BeNi, (110) film, about 11 Å thick, with Ti for the outermost Be by PBEsol → workfunction 3.52 eV
(11-20)-oriented CoPtSi4 surface [R-3m, no. 166], 5.8 Å thick by r²SCAN+rVV10 → workfunction 5.00 eV
(100)-oriented ThCoSi3 surface [I4mm, no. 107], 12.4 Å thick by optB86b-vdW → workfunction 4.08 eV
(110)-oriented CuAl surface [P4/mmm, no. 123], 8.2 Å thick by RPBE+D3 → workfunction 4.34 eV
Hf3SSe3Te2 [Cm], sheet, 1 layer by PBE+D3(BJ) → workfunction 4.90 eV
MoReS2Se2 [Cm, no. 8], atomically thin sheet, 1-layer slab by PBE+D3(BJ) (remark: doubtful) → workfunction 4.09 eV
(001)-oriented Cr3S4-type tricobalt tetraselenide surface, 5.3 Å thick by LDA → workfunction 5.20 eV
(001)-oriented iron monoboride surface [Cmcm, no. 63], 5.9 Å thick by PBEsol → workfunction 5.07 eV; vs experiment: FeB (Pnma): work function = 3.6 eV
(100)-oriented WGeSn surface [C2/m, no. 12], 4.3 Å thick by r²SCAN → workfunction 4.52 eV
(100)-oriented TaWO4 surface [Cmmm, no. 65], 14.0 Å thick by PBE → workfunction 4.42 eV
Cd, (001) film, about 11 Å thick, with Ag for the outermost Cd by PBE → workfunction 3.95 eV
rock-salt LaSb [Fm-3m], (001) surface, 16.1 Å film by PBEsol → workfunction 3.89 eV
TiSnSe4, atomically thin sheet by PBE → workfunction 5.72 eV
(001)-oriented LiAg2 surface [P2/m, no. 10], 6.7 Å thick by LDA → workfunction 4.28 eV
(11-20)-oriented ordered Ta0.5Nb0.5N surface [P-6m2, no. 187], 5.8 Å thick by r²SCAN → workfunction 4.32 eV
(100)-oriented IrCoSi2 surface [P21, no. 4], 9.1 Å thick by MS2 → workfunction 4.82 eV